Cleavage through a sheet of Ta on Mo sites in the (001) plane of molybdenum disilicide in I4/mmm (C11b structure, 2.44 Ta per nm² or 1 per 4 primitive cells of the plane, charge-neutral cell, cleaved between atomic planes 1.33 Å apart, Si-terminated on both sides) was studied in PBEsol on rescaled r2SCAN geometries (remark: not checked against measurements), where its change in the relaxed work of separation per Ta atom (its segregation energy from the crystal to the new surface, negative if it embrittles) equals -0.29 eV, its relative change in the relaxed work of separation (from the pure crystal's) equals -2.2 % and its relaxed work of separation (both faces together) equals 5.16 J/m².